First-principles data

## Fe4RbKSe4 (space group P4/nmm, #129), 2 + 2 superlattice
PET-OMat-S (machine-learned potential) results
bulk modulus: 22 GPa

## Ni6CuAu (space group P2/c), 2 + 2 superlattice
MACE-MPA-0 (machine-learned potential) results
bulk modulus: 175 GPa

## argutite (GeO2)
r2SCAN results
remark: doubtful: two programs disagree under PBEsol
bulk modulus: 255 GPa
experiment: bulk modulus = 257.6 GPa (rutile, ultrasonics)

## YbPtPb2 (space group P4/mmm, #123)
rVV10+SOC results
bulk modulus: 63 GPa

## cubic perovskite YAlO3 (space group Pm-3m)
PBEsol results
bulk modulus: 216 GPa
experiment: YAlO3 (Pnma): bulk modulus = 192 GPa

## PdPtB (space group Pmn21), 1 + 1 superlattice
PBEsol results
bulk modulus: 220 GPa

## InB2 (space group P6/mmm)
HSE06 results
bulk modulus: 137 GPa

## NbMo2 (space group P-3m1, #164)
SevenNet-0 (machine-learned potential) results
bulk modulus: 236 GPa

## ordered Mg0.5Zn0.5S (space group P3m1, #156), 2 + 2 superlattice
HISS results
bulk modulus: 70 GPa

## Sr2CaMgPb2 (space group P21/c), 2 + 2 superlattice
SevenNet-0 (machine-learned potential) results
bulk modulus: 29 GPa

## Zr6PtPd (space group Pm-3, #200)
PET-OMat-S (machine-learned potential) results
bulk modulus: 116 GPa

## ZrTiMn4 (space group F-43m)
PBEsol results
bulk modulus: 211 GPa

## MnFeCoGa (space group I-4m2), 3 + 3 superlattice
PET-OMat-S (machine-learned potential) results
bulk modulus: 148 GPa

## TiNbC (space group P3m1, #156), 1 + 1 superlattice
MACE-MPA-0 (machine-learned potential) results
bulk modulus: 179 GPa

## TaPtSe4 (space group P-3m1, #164), 1 + 1 superlattice
r2SCAN+D3(BJ) results
bulk modulus: 42 GPa

## ordered Mo0.5W0.5Pt2 (space group Pmmm, #47), 1 + 1 superlattice
PET-MAD-S 1.6 (machine-learned potential) results
bulk modulus: 259 GPa

## CuHg2GaSe4 (space group I-42m, #121)
SevenNet-0 (machine-learned potential) results
bulk modulus: 49 GPa

## CdAs2 (space group I4_122, #98)
PET-MAD-S 1.6+D3(BJ) (machine-learned potential) results
bulk modulus: 44 GPa

## MoSi2-type Au2Al (space group I4/mmm, #139)
PBEsol results
bulk modulus: 154 GPa

## CoIrNiPtCu6 (space group P1, #1), 2 + 2 superlattice
PET-OMat-S (machine-learned potential) results
bulk modulus: 173 GPa

## BaNi2Ga (space group R-3m)
SevenNet-0 (machine-learned potential) results
bulk modulus: 52 GPa

## Pd4AgAuSn2 (space group P4/nmm, #129), 2 + 2 superlattice
PET-MAD-S 1.6 (machine-learned potential) results
bulk modulus: 126 GPa

## MoWPt4Pd4 (space group P2_1/m, #11), 2 + 2 superlattice
MACE-MPA-0 (machine-learned potential) results
bulk modulus: 252 GPa

## Cu3Ag3Al2 (space group P2_1/m, #11), 2 + 2 superlattice
SevenNet-l3i5 (machine-learned potential) results
bulk modulus: 112 GPa